DFT results

MS-PBEl run on Ba3Sc2ZrS7O2 (C2/m) finished: mean density of states in a window of roughly ±0.4 eV centred on E_F = 0.478 states/eV per atom
HSE06 hybrid DFT run on δ-MoN (P6_3mc) finished: mean density of states in a window of roughly ±0.4 eV centred on E_F = 0.265 states/eV per atom
HSE06 hybrid DFT run on Li3Ag2HgAt6 (P31m), in the Li3Ag2AuAt6 lattice finished: mean density of states in a window of roughly ±0.4 eV centred on E_F = 0.225 states/eV per atom
optPBE-vdW run on Sn2Te3 (C2/m) finished: mean density of states in a window of roughly ±0.4 eV centred on E_F = 0.529 states/eV per atom
HISS run on Hf3ZrGe4Sb4 (I4mm), at 4 GPa finished: mean density of states in a window of roughly ±0.4 eV centred on E_F = 0.252 states/eV per atom
DFT-LDA run on Sr4Ir4AlSnSi2 (I4mm) finished: mean density of states in a window of roughly ±0.4 eV centred on E_F = 0.534 states/eV per atom
r2SCAN meta-GGA run on CaMgRh2C2 (Fmmm) finished: mean density of states in a window of roughly ±0.4 eV centred on E_F = 0.344 states/eV per atom
MS-PBEl run on MoV2 (I4_1/amd) finished: mean density of states in a window of roughly ±0.4 eV centred on E_F = 0.795 states/eV per atom
r²SCAN+D3(BJ) run on ZnY2ScN (P4/mmm) finished: mean density of states in a window of roughly ±0.4 eV centred on E_F = 0.556 states/eV per atom
DFT-LDA run on PbNi2Sn2O7 (I4/mmm), in the BaNi2Sn2O7 lattice finished: mean density of states in a window of roughly ±0.4 eV centred on E_F = 0.346 states/eV per atom, near-E_F spin polarization = -34.35 %, largest atomic spin magnetic moment = 1.405 Bohr magnetons
r²SCAN+rVV10 run on Y2Ti3MnAl4C2 (Fmmm) (remark: not the ground state) finished: mean density of states in a window of roughly ±0.4 eV centred on E_F = 0.508 states/eV per atom, near-E_F spin polarization = 20.08 %, largest atomic spin magnetic moment = 2.705 Bohr magnetons
r2SCAN meta-GGA run on GaN4 (P-1) finished: mean density of states in a window of roughly ±0.4 eV centred on E_F = 0.210 states/eV per atom